bare cubic TaN(100), distorted, surface Ta atom (bonded to 5 N, and to F of the adsorbate; 0.5 Å below the adsorbate-free surface's top heavy atom) beside reacted HF (split into F (on Ta) and H (on Ta)), coverage 0.65 per nm² by r²SCAN ΔSCF on r²SCAN+rVV10 geometries (remark: its lab check passed, but had no case like this; the thin slab distorts; the surface is metastable, as it has a lower form; the slab is probably too thin, so it may be 0.4 eV off; other products may be lower) -> core-level Ta 4f7/2 binding-energy shift (relative to the substrate's own line) 0.33 eV, initial-state part of the Ta 4f7/2 shift (relative to the substrate's own line) 0.14 eV, final-state (screening) part of the Ta 4f7/2 shift (relative to the substrate's own line) 0.19 eV